Task: estimate the r2SCAN+rVV10 on rescaled PBEsol geometries result for atomic H_ads on the (111) face of Ir in Fm3̄m (stepped (332) slab, no reconstruction, step type: B (close-packed, triangular microfacet), terrace width: 12.5 Å, coverage: 1 H per 8.1 Å of step, site: step, bonded neighbors: 1 edge Ir) (remark: not checked against measurements).
Answer: energy relative to its best terrace site -0.04 eV